formula & system & theory & remark & Voronoi atomic spin population ρ [electrons] & net s-electron spin within the atom's projector augmented-wave sphere [electrons] & atomic p spin population ρ$_p$ (PAW sphere) [electrons] & d-orbital spin population in the atom's PAW sphere [electrons] & f-electron spin density integrated over the atomic PAW sphere [electrons] \\
\hline
baddeleyite-type hafnia & Sr-vacancy pair (Sr$_{Hf}$–V$_{O}$), charge +1, spin 1/2, on the O site with 3 Hf at a mean 2.08 Å, about C1 symmetry, nucleus: Sr with 7 O at 2.29 to 3.08 Å, part of the defect, 2.34 Å from the atom with the most spin & HSE06 & this charge is never the stable one & 0.011 & 0.003 & 0.007 & 0.004 & 0.002 \\